At the r²SCAN+rVV10 level, Hg3Cd5As4Br4 (space group P2/m) shows a mean effective mass m* of the heavier charge carrier of 0.44 m₀.